Calculated properties

crystal	space group	system	theory	remark	result
wurtzite GaN	P63mc	As on N's site next to Mg on Ga's site, in its lowest form at each charge	r2SCAN	not checked against measurements	P_min (q = 0), lowest principal value of the elastic dipole tensor Pij (P > 0 for expansion) 14.1 eV; median of the three elastic dipole tensor eigenvalues for the defect with charge 0 (positive when the crystal tends to expand) 27.0 eV; largest principal value of the elastic dipole tensor in charge state 0 (positive for lattice expansion) 27.0 eV
alpha-Al2O3	R-3c	defect pair of C on the O site and Zr on the Al site, lowest-energy configuration for each charge state	HSE06	not checked against measurements	min eig(Pij), elastic dipole tensor, q = +1, EF − E_VBM = 0 (positive for expansion) 17.7 eV; middle of the three eigenvalues of the elastic dipole P, charge state q = +1, Fermi level pinned at the VBM, P > 0 for expansion 22.5 eV; maximum principal elastic dipole, charge +1, EF − E_VBM = 0 (positive for expansion) 32.8 eV
Ge	-	defect pair of substitutional Bi and a monovacancy, lowest-energy configuration for each charge state	DD-r²SCAN	the spin is unsure	min eig(Pij), elastic dipole tensor, q = -1, EF − E_VBM = 0 (positive for expansion) -2.4 eV; middle of the three eigenvalues of the elastic dipole P, charge state q = -1, Fermi level pinned at the VBM, P > 0 for expansion -2.4 eV; maximum principal elastic dipole, charge -1, EF − E_VBM = 0 (positive for expansion) -0.6 eV
InP	-	defect pair of N on the P site and the P vacancy, lowest-energy configuration for each charge state	HSE06	-	min eig(Pij), elastic dipole tensor, q = -1, EF − E_VBM = 0 (positive for expansion) -25.1 eV; middle of the three eigenvalues of the elastic dipole P, charge state q = -1, Fermi level pinned at the VBM, P > 0 for expansion -24.1 eV; maximum principal elastic dipole, charge -1, EF − E_VBM = 0 (positive for expansion) -12.9 eV
HfO2	Pca21	defect pair of Sr on the Hf site and Ti on the Hf site, lowest-energy configuration for each charge state	r2SCAN	not checked against measurements	min eig(Pij), elastic dipole tensor, q = -2, EF − E_VBM = 0 (positive for expansion) 11.0 eV; middle of the three eigenvalues of the elastic dipole P, charge state q = -2, Fermi level pinned at the VBM, P > 0 for expansion 14.3 eV; maximum principal elastic dipole, charge -2, EF − E_VBM = 0 (positive for expansion) 23.1 eV
4H-CSi	-	defect pair of Mg on the Si site and an interstitial F atom, lowest-energy configuration for each charge state	HSEsol	the spin is unsure; not checked against measurements	min eig(Pij), elastic dipole tensor, q = +1, EF − E_VBM = 0 (positive for expansion) 18.2 eV; middle of the three eigenvalues of the elastic dipole P, charge state q = +1, Fermi level pinned at the VBM, P > 0 for expansion 19.4 eV; maximum principal elastic dipole, charge +1, EF − E_VBM = 0 (positive for expansion) 27.7 eV
Si	-	defect pair of substitutional Al and substitutional Se, lowest-energy configuration for each charge state	HSE06	-	min eig(Pij), elastic dipole tensor, q = +1, EF − E_VBM = 0 (positive for expansion) 4.9 eV; middle of the three eigenvalues of the elastic dipole P, charge state q = +1, Fermi level pinned at the VBM, P > 0 for expansion 6.1 eV; maximum principal elastic dipole, charge +1, EF − E_VBM = 0 (positive for expansion) 6.1 eV
MgO	-	defect pair of Li on the Mg site and Na on the Mg site, lowest-energy configuration for each charge state	HSEsol	the pair may not be bound; not checked against measurements	min eig(Pij), elastic dipole tensor, q = -2, EF − E_VBM = 0 (positive for expansion) 7.3 eV; middle of the three eigenvalues of the elastic dipole P, charge state q = -2, Fermi level pinned at the VBM, P > 0 for expansion 7.5 eV; maximum principal elastic dipole, charge -2, EF − E_VBM = 0 (positive for expansion) 8.3 eV
AsGa	-	defect pair of Cu on the Ga site and a Ga antisite on the As site, lowest-energy configuration for each charge state	HSE06	-	min eig(Pij), elastic dipole tensor, q = -1, EF − E_VBM = 0 (positive for expansion) -7.5 eV; middle of the three eigenvalues of the elastic dipole P, charge state q = -1, Fermi level pinned at the VBM, P > 0 for expansion 1.0 eV; maximum principal elastic dipole, charge -1, EF − E_VBM = 0 (positive for expansion) 6.3 eV
O4SiZr	I41/amd	defect pair of P on the Si site and Y on the Zr site, lowest-energy configuration for each charge state	r2SCAN	the pair may not be bound; not checked against measurements	min eig(Pij), elastic dipole tensor, q = -2, EF − E_VBM = 0 (positive for expansion) 16.1 eV; middle of the three eigenvalues of the elastic dipole P, charge state q = -2, Fermi level pinned at the VBM, P > 0 for expansion 17.8 eV; maximum principal elastic dipole, charge -2, EF − E_VBM = 0 (positive for expansion) 27.4 eV
rhombohedral AlLaO3	R-3c	defect pair of N on the O site and the La vacancy, lowest-energy configuration for each charge state	DD-r²SCAN	rough, as the host's stress is far from linear; the supercell may bias an open shell's anisotropy; not checked against measurements	min eig(Pij), elastic dipole tensor, q = -3, EF − E_VBM = 0 (positive for expansion) -0.8 eV; middle of the three eigenvalues of the elastic dipole P, charge state q = -3, Fermi level pinned at the VBM, P > 0 for expansion 4.5 eV; maximum principal elastic dipole, charge -3, EF − E_VBM = 0 (positive for expansion) 8.3 eV
alpha-quartz SiO2	P3221	N on O's site next to S on O's site, in its lowest form at each charge	HSE06	not checked against measurements	min eig(Pij), elastic dipole tensor, q = +1, EF − E_VBM = 0 (positive for expansion) -8.8 eV; middle of the three eigenvalues of the elastic dipole P, charge state q = +1, Fermi level pinned at the VBM, P > 0 for expansion -1.9 eV; maximum principal elastic dipole, charge +1, EF − E_VBM = 0 (positive for expansion) 3.9 eV
C	Fd-3m	B on C's site next to Ge on C's site, in its lowest form at each charge	HSE06	-	min eig(Pij), elastic dipole tensor, q = +1, EF − E_VBM = 0 (positive for expansion) 21.4 eV; middle of the three eigenvalues of the elastic dipole P, charge state q = +1, Fermi level pinned at the VBM, P > 0 for expansion 41.2 eV; maximum principal elastic dipole, charge +1, EF − E_VBM = 0 (positive for expansion) 41.2 eV
rutile O2Sn	P42/mnm	Cd on the Sn site, lowest-energy configuration for each charge state	r2SCAN	not checked against measurements	min eig(Pij), elastic dipole tensor, q = -2, EF − E_VBM = 0 (positive for expansion) 10.4 eV; middle of the three eigenvalues of the elastic dipole P, charge state q = -2, Fermi level pinned at the VBM, P > 0 for expansion 15.4 eV; maximum principal elastic dipole, charge -2, EF − E_VBM = 0 (positive for expansion) 16.8 eV
beta-Ga2O3	C2/m	defect pair of Zn on the Ga site and Zr on the Ga site, lowest-energy configuration for each charge state	HSE06	not checked against measurements	P_min (q = 0), lowest principal value of the elastic dipole tensor Pij (P > 0 for expansion) 12.6 eV; median of the three elastic dipole tensor eigenvalues for the defect with charge 0 (positive when the crystal tends to expand) 14.4 eV; largest principal value of the elastic dipole tensor in charge state 0 (positive for lattice expansion) 14.6 eV
hcp Ti	-	interstitial He atom, ground-state configuration along the migration path	r2SCAN	a rival form or path lies close; the same calculation in PBEsol missed its lab check	lowest eigenvalue of the elastic dipole tensor (positive for lattice expansion) 4.4 eV; intermediate principal elastic dipole component (sign convention: positive = expansive) 4.4 eV; P1 (elastic dipole principal values ordered P1 ≥ P2 ≥ P3, positive for dilatation of the crystal) 6.3 eV
HfO4Si	I41/amd	defect pair of Al on the Si site and Ti on the Hf site, lowest-energy configuration for each charge state	HSE06	not checked against measurements	min eig(Pij), elastic dipole tensor, q = -1, EF − E_VBM = 0 (positive for expansion) -4.9 eV; middle of the three eigenvalues of the elastic dipole P, charge state q = -1, Fermi level pinned at the VBM, P > 0 for expansion -4.5 eV; maximum principal elastic dipole, charge -1, EF − E_VBM = 0 (positive for expansion) 5.2 eV
monoclinic ZrO2	P21/c	N on O's site next to Sc on Zr's site, in its lowest form at each charge	r2SCAN	the spin is unsure; not checked against measurements	min eig(Pij), elastic dipole tensor, q = +2, EF − E_VBM = 0 (positive for expansion) -4.2 eV; middle of the three eigenvalues of the elastic dipole P, charge state q = +2, Fermi level pinned at the VBM, P > 0 for expansion -0.3 eV; maximum principal elastic dipole, charge +2, EF − E_VBM = 0 (positive for expansion) 8.5 eV
HfO4Zr	Pc	defect pair of Ta on the Hf site and an interstitial H atom, ordered alloy, lowest-energy configuration for each charge state	r2SCAN	not checked against measurements	min eig(Pij), elastic dipole tensor, q = -2, EF − E_VBM = 0 (positive for expansion) -0.6 eV; middle of the three eigenvalues of the elastic dipole P, charge state q = -2, Fermi level pinned at the VBM, P > 0 for expansion 4.7 eV; maximum principal elastic dipole, charge -2, EF − E_VBM = 0 (positive for expansion) 15.2 eV
Si2N2O	Cmc21	B on Si's site next to C on N's site, in its lowest form at each charge	r2SCAN	the supercell may bias an open shell's anisotropy; not checked against measurements	min eig(Pij), elastic dipole tensor, q = -1, EF − E_VBM = 0 (positive for expansion) -2.8 eV; middle of the three eigenvalues of the elastic dipole P, charge state q = -1, Fermi level pinned at the VBM, P > 0 for expansion -0.9 eV; maximum principal elastic dipole, charge -1, EF − E_VBM = 0 (positive for expansion) 1.2 eV
β-Si3N4	P63/m	Al on Si's site next to Si on N's site, in its lowest form at each charge	DD-r²SCAN	not checked against measurements	min eig(Pij), elastic dipole tensor, q = +2, EF − E_VBM = 0 (positive for expansion) 1.5 eV; middle of the three eigenvalues of the elastic dipole P, charge state q = +2, Fermi level pinned at the VBM, P > 0 for expansion 9.3 eV; maximum principal elastic dipole, charge +2, EF − E_VBM = 0 (positive for expansion) 35.3 eV
cubic O3Sc2	Ia-3	interstitial Ge atom, ground-state configuration along the migration path	PBEsol	not checked against measurements	min eig(Pij), elastic dipole tensor, q = +4, EF − E_VBM = 0 (positive for expansion) 13.5 eV; middle of the three eigenvalues of the elastic dipole P, charge state q = +4, Fermi level pinned at the VBM, P > 0 for expansion 13.5 eV; maximum principal elastic dipole, charge +4, EF − E_VBM = 0 (positive for expansion) 16.2 eV
A-type La2O3	-	defect pair of F on the O site and Zr on the La site, lowest-energy configuration for each charge state	r2SCAN	not checked against measurements	min eig(Pij), elastic dipole tensor, q = +2, EF − E_VBM = 0 (positive for expansion) -7.8 eV; middle of the three eigenvalues of the elastic dipole P, charge state q = +2, Fermi level pinned at the VBM, P > 0 for expansion -4.8 eV; maximum principal elastic dipole, charge +2, EF − E_VBM = 0 (positive for expansion) 0.9 eV
alpha-quartz GeO2	-	defect pair of Al on the Ge site and Y on the Ge site, lowest-energy configuration for each charge state	HSEsol	the pair may not be bound; not checked against measurements	min eig(Pij), elastic dipole tensor, q = -2, EF − E_VBM = 0 (positive for expansion) 1.4 eV; middle of the three eigenvalues of the elastic dipole P, charge state q = -2, Fermi level pinned at the VBM, P > 0 for expansion 2.9 eV; maximum principal elastic dipole, charge -2, EF − E_VBM = 0 (positive for expansion) 6.7 eV
zincblende BN	-	interstitial Ar atom, ground-state configuration along the migration path	PBEsol	a rival form or path lies close; not checked against measurements	P_min (q = 0), lowest principal value of the elastic dipole tensor Pij (P > 0 for expansion) 18.3 eV; median of the three elastic dipole tensor eigenvalues for the defect with charge 0 (positive when the crystal tends to expand) 18.3 eV; largest principal value of the elastic dipole tensor in charge state 0 (positive for lattice expansion) 99.6 eV
OZn	-	defect pair of Li on the Zn site and S on the O site, lowest-energy configuration for each charge state	r2SCAN	not checked against measurements	min eig(Pij), elastic dipole tensor, q = -1, EF − E_VBM = 0 (positive for expansion) 6.0 eV; middle of the three eigenvalues of the elastic dipole P, charge state q = -1, Fermi level pinned at the VBM, P > 0 for expansion 6.5 eV; maximum principal elastic dipole, charge -1, EF − E_VBM = 0 (positive for expansion) 7.2 eV
GaP	-	interstitial Br atom, ground-state configuration along the migration path	r2SCAN	not checked against measurements	min eig(Pij), elastic dipole tensor, q = +1, EF − E_VBM = 0 (positive for expansion) 8.4 eV; middle of the three eigenvalues of the elastic dipole P, charge state q = +1, Fermi level pinned at the VBM, P > 0 for expansion 9.2 eV; maximum principal elastic dipole, charge +1, EF − E_VBM = 0 (positive for expansion) 30.0 eV
zinc-blende CdTe	F-43m	F on Te's site, in its lowest form at each charge	r2SCAN	not checked against measurements	min eig(Pij), elastic dipole tensor, q = +1, EF − E_VBM = 0 (positive for expansion) -1.8 eV; middle of the three eigenvalues of the elastic dipole P, charge state q = +1, Fermi level pinned at the VBM, P > 0 for expansion 2.2 eV; maximum principal elastic dipole, charge +1, EF − E_VBM = 0 (positive for expansion) 3.0 eV
AlN	-	defect pair of Hf on the Al site and a N self-interstitial, lowest-energy configuration for each charge state	HSE06	not checked against measurements	min eig(Pij), elastic dipole tensor, q = +1, EF − E_VBM = 0 (positive for expansion) 19.6 eV; middle of the three eigenvalues of the elastic dipole P, charge state q = +1, Fermi level pinned at the VBM, P > 0 for expansion 20.9 eV; maximum principal elastic dipole, charge +1, EF − E_VBM = 0 (positive for expansion) 29.2 eV
fluorite-type CoSi2	Fm-3m	Y on Co's site	RPBE	not checked against measurements	lowest eigenvalue of the elastic dipole tensor (positive for lattice expansion) 20.4 eV; intermediate principal elastic dipole component (sign convention: positive = expansive) 27.4 eV; P1 (elastic dipole principal values ordered P1 ≥ P2 ≥ P3, positive for dilatation of the crystal) 27.5 eV